r2SCAN+rVV10 predicts that ordered HfS0.5SeTe0.5 (Cm, no. 8) (remark: doubtful: it includes the strain energy of another functional's geometry) has a formation energy of -1.47 eV atom⁻¹.
r2SCAN meta-GGA predicts that Ta5NbN6 (P-62m) has a formation energy of -1.37 eV atom⁻¹.